Computed values

- Ir in place of one W atom in the top plane of the W(100) surface: rev-vdW-DF2 signed vertical distance of Ir above the clean slab's top atoms -0.12 Å, off-site relaxation distance of iridium 0.26 Å, r(Ir–nearest W) 2.63 Å, Bader charge of the iridium atom -0.99 e, maximum host-atom displacement 0.17 Å
- RhAl(110) slab with one Ir atom substituted at the Al site 4.3 Å below its Al/Rh-terminated surface: rev-vdW-DF2 signed vertical distance of Ir above the clean slab's top atoms -4.28 Å, off-site relaxation distance of iridium 0.04 Å, r(Ir–nearest Rh) 2.61 Å, r(Ir–nearest Al) 2.94 Å, Bader charge of the iridium atom -0.57 e, maximum host-atom displacement 0.10 Å